Computed values

CPONCl2 (space group P21/c, No. 14)
functional: r2SCAN+rVV10
distance to the next valence band: 0.04 eV

Li3LuS3 (space group R-3)
functional: r2SCAN
distance to the next valence band: 0.09 eV

Ca10AlTi8TaSi10O50 (space group P-1, No. 2)
functional: r2SCAN
distance to the next valence band: 0.08 eV

PbBrCl (space group Pnma, No. 62)
functional: r2SCAN+rVV10
distance to the next valence band: 0.00 eV

C12H8O3 (space group P-1)
functional: r2SCAN+rVV10
distance to the next valence band: 0.22 eV

Sr4Al6MoO16 (space group I-4m2, No. 119)
functional: r2SCAN
distance to the next valence band: 0.41 eV

KHgInF6 (space group P-31c)
functional: r2SCAN
distance to the next valence band: 0.00 eV

In3Al5O12 (space group Ia-3d)
functional: r2SCAN
distance to the next valence band: 0.00 eV

SrYAuSe2S (space group Cmcm)
functional: r2SCAN
distance to the next valence band: 0.08 eV

K2SrV4O12 (space group P4/nbm, No. 125)
functional: r2SCAN
distance to the next valence band: 0.00 eV

Tl2Ac2Ti3O10 (space group I4/mmm, No. 139)
functional: r2SCAN+rVV10
distance to the next valence band: 0.00 eV

BaZrCl6 (space group C2/c, No. 15)
functional: r2SCAN+rVV10
distance to the next valence band: 0.00 eV

Sr6PN2I3 (space group C2/m, No. 12)
functional: r2SCAN+rVV10
distance to the next valence band: 0.00 eV

defect chalcopyrite ZnGa2Te4
functional: r2SCAN+rVV10
distance to the next valence band: 0.00 eV

Na2SnBr6 (space group P-31m)
functional: r2SCAN+rVV10
distance to the next valence band: 0.03 eV

MgSiO3 (space group Pna21, No. 33)
functional: r2SCAN
distance to the next valence band: 0.00 eV

Zr2Pd2GaBi (space group I-42d, No. 122)
functional: r2SCAN
distance to the next valence band: 0.00 eV

CsGe (space group I41/acd, No. 142)
functional: r2SCAN
distance to the next valence band: 0.08 eV

C12H22CdCl2N4S2 (space group P-1, No. 2)
functional: r2SCAN+rVV10
distance to the next valence band: 0.18 eV

AcAlV2O8 (space group P-3m1, No. 164)
functional: r2SCAN
distance to the next valence band: 0.35 eV

C4H3BrO4 (space group P-1, No. 2)
functional: r2SCAN+rVV10
distance to the next valence band: 0.01 eV

C13H13ClN2O2 (space group P21, No. 4)
functional: r2SCAN+rVV10
distance to the next valence band: 0.00 eV

C20H20N4 (space group P-1, No. 2)
functional: r2SCAN+rVV10
distance to the next valence band: 0.00 eV

Na2C2O4N8·3H2O (space group C2)
functional: r2SCAN
distance to the next valence band: 0.14 eV